{"compound": "tetragonal ZrNiAu", "space_group": "I4mm", "method": "DFT (r2SCAN)", "absolute value of eQV_zz/h at the nickel nucleus [MHz]": 12.3, "highest NQR transition frequency for Ni [MHz]": 6.14}
{"compound": "YFeCuGe2", "space_group": "I-4m2", "method": "DFT (r2SCAN)", "ρλ along the worst axis [×10⁻¹⁶ Ω m²]": 25.9}